Formula, Symmetry, Case, Method, Result, experiment
Ni4SnSb12(310), No. 204, no spin, r2SCAN, E_vac − E_F 4.45 eV, -
TcAs, P213, -, HSE06, theoretical minimum direct energy gap 1.50 eV; theoretical fundamental gap including spin–orbit effects 1.27 eV, -
ZnSnP2, P-4m2, -, r2SCAN, high-frequency dielectric constant ε_∞ (r2SCAN) 10.66, "ZnSnP2 (disordered zincblende, F-43m): electronic permittivity = 8.3 (300 K)"
CrTa5Te4, No. 65, -, r²SCAN+rVV10, net magnetic moment μ 0.00 μB per atom, -
Rb3Nb8O12, No. 139, -, PBEsol, bulk elastic modulus 100 GPa, -
ordered MgTe0.8S0.2, No. 119, -, r²SCAN+rVV10, theoretical density 3.57 g/cc; E_hull (compound itself excluded from the hull) 38 meV atom⁻¹; cohesive energy 3.34 eV per atom, -
lead nickelate, No. 194, -, r²SCAN+U, theoretical density 8.54 g/cc; E_hull (compound itself excluded from the hull) 225 meV atom⁻¹, -
Cr3MnFe4Al8Si8, Cmm2, (001) surface, r2SCAN, surface energy γ 1.63 J/m², -
CrGe2, No. 180, -, r2SCAN, net magnetic moment μ 0.00 μB per atom, -
RbNi12CuZn9Sb2, No. 99, -, r2SCAN, elongation of the equilibrium morphology 1; flatness of the equilibrium crystal habit 4.49; Wulff area fraction of the main facet family 69 %; ⟨γ⟩_Wulff 0.66 J/m²; E_f of a 5 nm nanoparticle -0.125 eV per atom; sphericity (Wulff construction) 0.65, -
PdAl3F12, No. 2, -, r2SCAN, G-modulus 52 GPa; Young modulus 116 GPa, -
Ni16CuSn3GePTeSe, I4mm, -, r2SCAN, atomic volume 13.0 A^3/atom, -